Computed values

Al4 Ga1 Sb5 (space group R3m, no. 160) by r2SCAN+rVV10 with the gap of HSE06, with independent particles -> film's extinction coefficient k at 193 nm 2.57, film's refractive index n at 193 nm 0.95
quadruple perovskite PrCu3Mn4O12 (space group Im-3) by r2SCAN, with independent particles -> film's extinction coefficient k at 193 nm 0.93, film's refractive index n at 193 nm 1.67
Al8 Lu1 Mn4 (space group I4/mmm, no. 139) by r2SCAN, with independent particles -> film's extinction coefficient k at 193 nm 2.58, film's refractive index n at 193 nm 1.33, thickness for an optical density of 3 at 193 nm 42 nm
O1 V8 (space group P42/mnm, no. 136) by r2SCAN, with independent particles -> film's extinction coefficient k at 193 nm 2.37, film's refractive index n at 193 nm 0.82
Co1 Fe6 Si1 (space group R-3m, no. 166) by r2SCAN, with independent particles -> film's extinction coefficient k at 193 nm 1.57, film's refractive index n at 193 nm 1.58, thickness for an optical density of 3 at 193 nm 69 nm
Ga1 N1 by r2SCAN with the gap of HSE06, with independent particles -> film's extinction coefficient k at 193 nm 0.39, film's refractive index n at 193 nm 2.83
Ge1 S1 Sc2 (space group I41/amd, no. 141) by r2SCAN, with independent particles -> film's extinction coefficient k at 193 nm 1.61, film's refractive index n at 193 nm 1.81
zinc-blende InAs (space group F-43m) by r2SCAN+rVV10 with the gap of HSE06, with independent particles -> film's extinction coefficient k at 193 nm 2.65, film's refractive index n at 193 nm 1.49